Task: estimate the r²SCAN+rVV10 result for Cs₄CaCl₆ (R-3c, no. 167).
Answer: avg. Bader charge (Cs) 0.86 e, avg. Bader charge (Ca) 1.58 e and avg. Bader charge (Cl) -0.84 e